{"formula": "Pb2SnNbO6", "sg": "P4/mmm", "xc": "DFT-PBEsol", "crystallographic density Dx [g/cm3]": 8.831, "nearest-neighbor distance averaged over all atoms [Å]": 2.182, "unit cell dimension a [Å]": 4.079, "cell length c [Å]": 8.160, "average distance from the Sn site to its 6 nearest neighbors [Å]": 2.064}
{"formula": "Sb2STe2", "sg": "R3m, no. 160", "xc": "GLLB-SC", "calculated minimum direct band gap [eV]": 0.745}
{"formula": "Sn3Ge4Si3", "sg": "Cm", "case": "+3% biaxial strain in the (11-20) plane", "xc": "revTPSS", "strain-induced change in total energy [meV per atom]": 16.71, "mean in-plane stress σ∥ (positive = tensile) [GPa]": 3.255}
{"formula": "Au3Se2", "sg": "P-42_1m, no. 113", "xc": "DFT-PBE", "density of states N(E) averaged over approximately EF ± 0.2 eV [states/eV per atom]": 0.755}
{"formula": "CdZn3S4", "sg": "Pm, no. 6", "case": "(100) in-plane biaxial strain of -2.4%", "xc": "DFT-PBEsol", "cell volume per atom [Å³/atom]": 19.9}
{"formula": "B3NAs2", "sg": "Imm2, no. 44", "xc": "DFT-PBEsol", "cell volume per atom [Å³/atom]": 10.7}
{"formula": "CaHfO2F2", "sg": "R3m", "case": "-0.8% uniaxial strain along [11-20]", "xc": "DFT-PBE", "strain-induced change in total energy [meV per atom]": 0.290, "uniaxial stress (tension positive) [GPa]": -0.966}
{"formula": "ScIn2GaN4", "sg": "P3m1", "case": "at 5 GPa", "xc": "DFT-HSE06", "calculated minimum direct band gap [eV]": 1.976}
{"formula": "NbN", "sg": "Fm-3m", "xc": "WC", "remark": "doubtful", "density of states N(E) averaged over approximately EF ± 0.2 eV [states/eV per atom]": 0.434}
{"formula": "clinoenstatite (MgSiO3)", "sg": "P21/c", "case": "+1.6% biaxial strain in the (010) plane", "xc": "HSEsol", "calculated minimum direct band gap [eV]": 6.486, "measured": "unstrained MgSiO3 (enstatite, Pbca): band gap = 8.8 eV (300 K, normal-incidence specular reflectance)"}
{"formula": "In3Au5O4", "sg": "C2/m, no. 12", "xc": "LAK", "remark": "doubtful: the average over energy may be far from the value at the Fermi level itself, and can even change the other way", "density of states N(E) averaged over approximately EF ± 0.4 eV [states/eV per atom]": 0.128}
{"formula": "defect chalcopyrite CdAl2Te4", "sg": "I-4", "case": "-1% uniaxial strain along [100]", "xc": "DFT-PBE", "calculated minimum direct band gap [eV]": 1.612}